Simulation summary

Task: estimate the HSE06 result for the Nb–vacancy complex (Nb<sub>Hf</sub>–V<sub>O</sub>) in monoclinic HfO<sub>2</sub> (charge -2, spin 1/2, on the O site with 4 Hf at a mean 2.20 Å, about C1 symmetry, nucleus: Hf with 7 O at 2.04 to 2.28 Å, 3.45 Å from the atom with the most spin) (remark: hardly checked against measurements for such a metal; the isotropic part lacks core polarization).
Answer: isotropic component of the ¹⁷⁷Hf hyperfine tensor 15.0 MHz and ¹⁷⁷Hf dipolar HFC A<sub>dip</sub> (A∥ = A<sub>iso</sub> + 2A_dip) 0.40 MHz